According to HSE06+D3(BJ), a 2D slab of triclinic BaV2F12 (space group P1, no. 1) (2 layers) has a CBM depth below vacuum of 6.60 eV.
According to N12, a (100)-oriented orthorhombic MgHg2S3 surface (space group Cmc21, no. 36) (6.1 Å film) has a CBM depth below vacuum of 3.78 eV.
According to r2SCAN+D3(BJ)-ATM, a (010)-oriented orthorhombic Ca2SiS4 surface (space group Fddd, no. 70) (11.9 Å film) has a CBM depth below vacuum of 3.10 eV.
According to HSE06, a 2D slab of trigonal PbClI (space group P3m1, no. 156) (1 layer) (remark: doubtful) has a CBM depth below vacuum of 3.53 eV.
According to LDA, the (11-20) surface of AlBNP (space group P3m1) (4.7 Å film) has a CBM depth below vacuum of 4.17 eV.
According to PBEsol, the (100) surface of Cd2SnSiAs4 (space group I-4) (9.0 Å film) has a CBM depth below vacuum of 4.24 eV.
At the r2SCAN level, a (110)-oriented cubic CsBaIrH6 surface (space group F-43m, no. 216) (11.7 Å film) shows a CBM depth below vacuum of 1.17 eV.
At the optB88-vdW level, a Se atom occupying a P lattice site in a sheet of LiAlP2S6 (1 in 8) (remark: doubtful) shows a CBM depth below vacuum of 5.01 eV.
At the HSE06+D3 level, a 2D slab of trigonal TiP2O6F2 (space group P-3m1, no. 164) (1 layer) shows a CBM depth below vacuum of 4.92 eV.
According to HISS, the (11-20) surface of CdZn3Se2Te2 (space group R3m) (4.2 Å film) has a CBM depth below vacuum of 3.00 eV.
At the LDA level, a 2D slab of Sn2Se3S shows a CBM depth below vacuum of 5.55 eV.
According to HISS, a (010)-oriented monoclinic CaO2 surface (space group C2/c, no. 15) (8.9 Å film) has a CBM depth below vacuum of 1.04 eV.